LiMnTeO<sub>6</sub> (P312)
functional: r2SCAN
imaginary part of the dielectric constant due to interband transitions at 0.5 eV: 9.4
imaginary part of the dielectric constant due to interband transitions at 0.75 eV: 6.4
imaginary part of the dielectric constant due to interband transitions at 1 eV: 3.1
imaginary part of the dielectric constant due to interband transitions at 1.25 eV: 2.2
imaginary part of the dielectric constant due to interband transitions at 1.5 eV: 0.94
imaginary part of the dielectric constant due to interband transitions at 2 eV: 0.44

NaTl2AlF6 (R-3m)
functional: r2SCAN
calculated smallest same-k valence-to-conduction gap with SOC: 4.98 eV

NaAg<sub>2</sub>Cl<sub>5</sub> (Cmcm)
functional: r2SCAN+rVV10
c-axis hole mass m<sub>h</sub>,c: 1.2 m_0
effective mass of holes in the b direction: 1.9 m_0
effective hole mass parallel to a: 2.9 m_0

NbRu<sub>2</sub>Pt (P4/mmm)
functional: r2SCAN
average QTAIM charge of Nb: 1.48 e
average QTAIM charge of Ru: -0.25 e
average QTAIM charge of Pt: -0.98 e

SrPdAg (Cmcm)
functional: r2SCAN
density of states at the Fermi level: 0.32 per eV per atom

Sr2PdAu4Ga3 (P-4m2)
functional: r2SCAN
ε<sub>1</sub> at 633 nm: -9.8
imaginary relative permittivity (2nk) at 633 nm: 14

CaSc(BO<sub>3</sub>)<sub>2</sub> (R-3)
functional: r2SCAN
plasma energy ħω_p: 1.17 eV
√⟨v_F²⟩: 1.12 ×10⁵ m/s
figure of merit ρ<sub>0λ</sub>: 43.7 ×10⁻¹⁶ Ω m²
ω<sub>p</sub>,min: 0.50 eV
max. plasma freq.: 1.39 eV
best-axis ρλ: 31.7 ×10⁻¹⁶ Ω m²

Hf<sub>6</sub>C<sub>5</sub>O (C2/m)
functional: r2SCAN
EFG V<sub>zz</sub> (O): -0.06 ×10²¹ V/m²
EFG asymmetry parameter η at the O site: 0.40
size of the O NMR quadrupolar coupling C<sub>Q</sub>: 0.036 MHz
highest nuclear quadrupole resonance frequency of oxygen: 0.011 MHz

C10H10Cl2N2O2 (P21)
functional: r2SCAN+rVV10
H–N nearest-neighbor distance: 1.03 Å
C–H nearest-neighbor distance: 1.08 Å
C–O nearest-neighbor distance: 1.22 Å
C–N nearest-neighbor distance: 1.28 Å
distance between nearest carbon atoms: 1.39 Å
C–Cl nearest-neighbor distance: 1.74 Å

Ag2Au4Sn3 (C2/m)
functional: r2SCAN
mean Ag Bader volume: 17.7 Å3
mean Au Bader volume: 23.9 Å3
mean Sn Bader volume: 23.2 Å3

TiCu<sub>2</sub> (Cmcm)
functional: r2SCAN
Ti 3d partial density of states at the Fermi level per eV per Ti atom: 0.61
Cu 3d partial density of states at the Fermi level per eV per Cu atom: 0.050

Cs<sub>2</sub>MgGeO<sub>4</sub> (Pc)
functional: r2SCAN
electron effective mass m<sub>n</sub>* (density of states): 0.38 m_0
conduction band effective density of states N<sub>c</sub> at room temperature: 5.8e+18 cm⁻³
splitting between the lowest and second-lowest conduction bands: 1.39 eV
effective mass of holes: 4.3 m_0
density of states effective mass of holes: 5.0 m_0
effective valence band density of states (300 K): 2.8e+20 cm⁻³

La<sub>3</sub>In<sub>2</sub>Ga<sub>4</sub> (C2/m)
functional: r2SCAN
elastic constant C<sub>44</sub>: 52.9 GPa
elastic constant C<sub>55</sub>: 44.0 GPa
elastic constant C<sub>66</sub>: 47.0 GPa
elastic constant C<sub>15</sub>: -13.9 GPa
elastic constant C<sub>25</sub>: -3.7 GPa
elastic constant C<sub>35</sub>: -13.0 GPa

CaBi<sub>2</sub>SnO<sub>6</sub> (R3)
functional: r2SCAN
Sn–O nearest-neighbor distance: 2.05 Å
Bi–O nearest-neighbor distance: 2.25 Å
Ca–O nearest-neighbor distance: 2.26 Å

Ag<sub>4</sub>TiS<sub>5</sub> (I4)
functional: r2SCAN shifted to the HSE06 gap
calculated blueshift of the absorption onset from the bandgap: 0.17 eV
direct absorption onset at α = 10 μm⁻¹: 0.77 eV
linear absorption coefficient (direct transitions, 589 nm): 29 per μm
η<sub>max</sub> of an ideal 0.5 μm thick solar cell (direct transitions only): 9.6 %

Cd<sub>2</sub>(SeO<sub>4</sub>)(OH)<sub>2</sub> (C2/c)
functional: r2SCAN
splitting of the top two valence bands: 0.00 eV